Computed values

DFT (PBEsol) predicts that Y3Zn2Al3 (Cmcm) has a mean density of states in a window of roughly ±0.4 eV centred on EF of 0.700 states/eV per atom, a G_VRH of 50.00 GPa, a VRH-averaged elastic modulus E of 122.7 GPa, a Poisson's ratio (Voigt–Reuss–Hill average) of 0.227, a longitudinal wave velocity of the polycrystalline aggregate of 5.466 km/s and a transverse sound velocity vt of the polycrystalline aggregate of 3.248 km/s.
DFT (r2SCAN) predicts that a neutral Rh vacancy (next to 2 Co and 10 Rh) in Rh7Co2 (P-31m) (27-atom cell) (remark: not the ground state) has a mean density of states in a window of roughly ±0.4 eV centred on EF of 1.227 states/eV per atom, a near-EF spin polarization of -10.57 %, a total spin magnetic moment of the cell of 25.44 μ_B and a largest local spin magnetic moment μ_spin of 2.288 μ_B.
DFT (PBEsol) predicts that a neutral Ni vacancy in TaNi2Al3 (P4/mmm) (24-atom cell) has a mean density of states in a window of roughly ±0.4 eV centred on EF of 0.370 states/eV per atom.
DFT (PBEsol) predicts that the In(Cu)[0] defect in Cu3In7 (No. 229) (supercell of 40 atoms) has a mean density of states in a window of roughly ±0.4 eV centred on EF of 0.398 states/eV per atom.